Calculated properties

We ran SevenNet-0 (machine-learned potential) on Pb2Hf7O16 in R-3, #148 and found that its elastic constant C44 is 80.19 GPa, its νH is 0.340, its polycrystalline P-wave velocity is 5.176 km/s, its polycrystalline shear wave velocity is 2.550 km/s and its Debye temperature ΘD from the average sound velocity is 363.9 K.
When GaBP2 in P3m1 is calculated with SevenNet-l3i5 (machine-learned potential), the elastic constant C44 is 46.07 GPa, the νH is 0.273, the hardness (Vickers, empirical estimate) is 7.593 GPa, the polycrystalline P-wave velocity is 6.509 km/s, the polycrystalline shear wave velocity is 3.640 km/s and the Debye temperature ΘD from the average sound velocity is 482.9 K.
When V2Fe3Co in P63/mmc, #194 is calculated with MACE-MPA-0 (machine-learned potential), the elastic constant C44 is 46.82 GPa, the νH is 0.302, the polycrystalline P-wave velocity is 5.380 km/s, the polycrystalline shear wave velocity is 2.863 km/s and the Debye temperature ΘD from the average sound velocity is 416.5 K.
When Fe4Pd4Co5 in I4/m is calculated with PET-OMat-S (machine-learned potential), the elastic constant C44 is 101.1 GPa, the νH is 0.346, the polycrystalline P-wave velocity is 5.044 km/s, the polycrystalline shear wave velocity is 2.447 km/s and the Debye temperature ΘD from the average sound velocity is 350.8 K.
We ran vdW-DF-cx on iridium and found that its elastic constant C44 is 280.4 GPa, its νH is 0.242, its polycrystalline P-wave velocity is 5.583 km/s, its polycrystalline shear wave velocity is 3.257 km/s and its Debye temperature ΘD from the average sound velocity is 444.0 K. When it is measured, the C44 is 256 GPa (fcc, 298 K), the Poisson's ratio is 0.262 (A1 (fcc)), the longitudinal speed of sound is 5380 m/s (fcc, 293 K), the transverse speed of sound is 3050 m/s (fcc) and the Debye temperature is 429.62 K (from elastic constants, zero-temperature value, extrapolated from 4 K).
We ran MACE-MPA-0 (machine-learned potential) on Ti4N2O5 in I4cm, #108 and found that its elastic constant C44 is 66.14 GPa, its νH is 0.294, its polycrystalline P-wave velocity is 8.404 km/s, its polycrystalline shear wave velocity is 4.542 km/s and its Debye temperature ΘD from the average sound velocity is 701.0 K.
When CaLa2Se3 in P-3m1, #164 is calculated with SevenNet-0 (machine-learned potential), the elastic constant C44 is 36.01 GPa, the νH is 0.343, the polycrystalline P-wave velocity is 3.947 km/s, the polycrystalline shear wave velocity is 1.930 km/s and the Debye temperature ΘD from the average sound velocity is 213.1 K.
When Ti2PtAl3 in P63/mmc, #194 is calculated with MACE-MPA-0 (machine-learned potential), the elastic constant C44 is 67.00 GPa, the νH is 0.269, the polycrystalline P-wave velocity is 5.739 km/s, the polycrystalline shear wave velocity is 3.226 km/s and the Debye temperature ΘD from the average sound velocity is 425.0 K.
We ran SevenNet-0 (machine-learned potential) on BaSnCu2P2 in P-3m1 and found that its elastic constant C44 is 24.85 GPa, its νH is 0.345, its polycrystalline P-wave velocity is 4.261 km/s, its polycrystalline shear wave velocity is 2.071 km/s and its Debye temperature ΘD from the average sound velocity is 251.7 K.
We ran PBEsol on NbW4V5 in P4/mmm, #123 and found that its elastic constant C44 is 42.86 GPa, its νH is 0.389, its polycrystalline P-wave velocity is 5.075 km/s, its polycrystalline shear wave velocity is 2.165 km/s and its Debye temperature ΘD from the average sound velocity is 299.7 K.
We ran LDA on MoCo4Pt in F-43m and found that its elastic constant C44 is 147.6 GPa, its largest on-site spin moment is 0.584 μ_B, its spin-orbit-induced magnetic anisotropy energy (positive for an easy axis) is 0.000 meV per atom, its MAE density (easy axis if positive) is 0.000 MJ/m³, its orbital contribution to the magnetic moment of the most magnetic element is 0.025 μ_B and its νH is 0.297.
We ran HSEsol on Mn2Ta2CSi2 in I4/mmm (remark: doubtful) and found that its elastic constant C44 is 83.05 GPa, its νH is 0.252, its polycrystalline P-wave velocity is 6.333 km/s, its polycrystalline shear wave velocity is 3.648 km/s and its Debye temperature ΘD from the average sound velocity is 518.9 K.
We ran MACE-MPA-0 (machine-learned potential) on Mn5Co in P-62m and found that its elastic constant C44 is 55.14 GPa, its νH is 0.314, its polycrystalline P-wave velocity is 5.761 km/s, its polycrystalline shear wave velocity is 3.000 km/s and its Debye temperature ΘD from the average sound velocity is 453.0 K.
When B2 InY in Pm-3m is calculated with optB88-vdW, the elastic constant C44 is 41.92 GPa and the νH is 0.351.
When Ta2Ni3 in P4/nmm, #129 is calculated with SevenNet-l3i5 (machine-learned potential), the elastic constant C44 is 71.57 GPa and the νH is 0.394.
We ran PET-OMAD-S (machine-learned potential) on In2ZrC in P63/mmc (remark: doubtful: it relaxed to a cell whose proportions differ from the given one's by over 8%) and found that its elastic constant C44 is 52.48 GPa, its νH is 0.302, its polycrystalline P-wave velocity is 4.718 km/s, its polycrystalline shear wave velocity is 2.511 km/s and its Debye temperature ΘD from the average sound velocity is 316.5 K.